Calculated properties

With r²SCAN molecular dynamics, we obtain for the recoil ejection of Hf from the surface of hydroxylated monoclinic HfO2(001) with 7.6 bridging OH per nm² (kick along the outward normal to the Hf atom, which has 6 Hf-O bonds to the surface and lies 1.70 Å below the highest atom, 1.06 nm² cell at 0 K, one trajectory after a recoil of 12.63 eV, the departing fragment being the kicked atoms with any ligands that hung on them, less any that have broken away) (remark: may be off, as the trajectory didn't conserve energy well) a kinetic energy of the leaving fragment in the normal direction, t = 199.25 fs of 0.91 eV, a kinetic energy of the leaving fragment in the normal direction, t = 249.91 fs of 0.59 eV, a kinetic energy of the leaving fragment in the normal direction, t = 318.91 fs of 0.39 eV, a kinetic energy of the leaving fragment in the normal direction, t = 383.41 fs of 0.71 eV, a kinetic energy of the leaving fragment in the normal direction, t = 449.41 fs of 0.43 eV and a kinetic energy of the leaving fragment in the normal direction, t = 528.91 fs of 0.33 eV.